{"formula": "rhombohedral Cd4SeTe3", "sg": "R3m", "xc": "r²SCAN+rVV10 and r²SCAN", "mean longitudinal optical phonon energy [meV]": 22}
{"formula": "alpha-lead(II) orthovanadate", "sg": "C2", "xc": "DFT-r2SCAN", "pressure shift rate of the highest-frequency vibrational mode [cm-1/GPa]": 5.5, "Grüneisen constant of the highest-frequency vibration": 0.24, "lowest mode Grüneisen constant from 50 cm-1 upwards": -0.5, "elastic bulk modulus [GPa]": 36}
{"formula": "orthorhombic BCrMgO4", "sg": "Pnma", "case": "T/K = 300", "xc": "r²SCAN+U", "median free path ℓ of the phonons that carry heat [nm]": 52, "median velocity of the phonons responsible for heat conduction [km/s]": 4.9, "median relaxation time τ of the heat carriers [ps]": 9.8}
{"formula": "Ti2RuPdSb2", "sg": "I-42d", "xc": "DFT-r2SCAN", "high-frequency dielectric constant ε_∞": 19.2, "ionic dielectric constant": 9.85, "refractive index": 4.38, "double refraction": 0.015, "reflectance R (hν < E_g)": 0.395, "clamped-ion polarisability [Å³ per formula unit]": 23.7}